AlB4Fe10Mn4 (P-4m2) was studied in DFT-r2SCAN, where its strain at the best match to MgO(001) that keeps its symmetry equals 3.6 %, its smallest cell that fits MgO(001) within 2% equals 80 Å², its strain at the best simple match to MgO(001) that keeps its symmetry equals 3.6 % and its strain at the best simple match to MgO(001) equals 3.6 %.
AlB4Fe8Mn4 (P-4m2) was studied in DFT-r2SCAN, where its strain at the best match to MgO(001) that keeps its symmetry equals 1.0 %, its smallest cell that fits MgO(001) within 2% equals 9 Å², its strain at the best simple match to MgO(001) that keeps its symmetry equals 1.0 % and its strain at the best simple match to MgO(001) equals 1.0 %.
Within DFT-r2SCAN, B2FeMn2 (I-4m2) is found to have a strain at the best match to MgO(001) that keeps its symmetry of 1.4 %, a smallest cell that fits MgO(001) within 2% of 9 Å², a strain at the best simple match to MgO(001) that keeps its symmetry of 1.4 % and a strain at the best simple match to MgO(001) of 1.4 %.
Within DFT-r2SCAN, B2Fe3Mn2 (I41/amd) is found to have a strain at the best match to MgO(001) that keeps its symmetry of 2.5 %, a smallest cell that fits MgO(001) within 2% of 141 Å², a strain at the best simple match to MgO(001) that keeps its symmetry of 2.5 % and a strain at the best simple match to MgO(001) of 2.5 %.